Simulation summary

According to r2SCAN+rVV10, a nanosheet of lead(II) oxide [No. 31] (2-layer) has an E_vac − E_VBM of 4.87 eV.
At the PBE+D3 level, a nanosheet of Bi₂SSeTe [No. 160] (3-layer) (remark: doubtful) shows an E_vac − E_VBM of 5.15 eV.
According to DFT (LDA), a nanosheet of GeCrTe₃ [No. 148] (1-layer slab) has an E_vac − E_VBM of 5.01 eV.
At the LAK level, the (111) surface of SnF2 [Fm-3m] (10.0 Å film) shows an E_vac − E_VBM of 5.81 eV.
At the DFT (r2SCAN) level, the (112̄0) facet of rubidium hexafluoroantimonate [No. 148] (15.5-Å-thick slab) shows an E_vac − E_VBM of 10.18 eV.
At the PBE+D3(BJ) level, the (112̄0) facet of KCsBr₂ [No. 164] (4.7-Å-thick slab) shows an E_vac − E_VBM of 6.13 eV.
According to DFT (PBEsol), the (101̄0) facet of Al₆SbP₂As₃ [No. 157] (6.0-Å-thick slab) has an E_vac − E_VBM of 5.38 eV.
According to HSE06@PBE, a nanosheet of yttrium chloride [No. 12] (1-layer slab) has an E_vac − E_VBM of 9.36 eV.
At the PBE+D3(BJ) level, a nanosheet of indium monosulfide [No. 194] (4-layer) shows an E_vac − E_VBM of 5.91 eV.
As measured, GaP (F-43m) has an ionisation energy of 6.05 eV. At the PBE+D3(BJ) level, the (101̄0) facet of wurtzite gallium phosphide [No. 186] (13.5-Å-thick slab) shows an E_vac − E_VBM of 5.23 eV.
At the HSE06@PBE level, a sheet of Ga2SeS [P3m1] (1 layer) (remark: doubtful) shows an E_vac − E_VBM of 6.44 eV.
At the HSEsol level, the (112̄0) facet of AlGaInAs₃ [No. 156] (8.2-Å-thick slab) shows an E_vac − E_VBM of 5.57 eV.